DFT results

Task: estimate the r2SCAN+rVV10 result for Sc4SeTe5(100) surface (C2/m) (terminated by ScTe2 over Sc2TeSe).
Answer: half the trace of the surface stress tensor (tensile positive) 0.0 N/m

Task: estimate the r2SCAN result for CoGa2Hf6(10-10) surface (P-62m) (terminated by Hf over Ga).
Answer: half the trace of the surface stress tensor (tensile positive) 1.9 N/m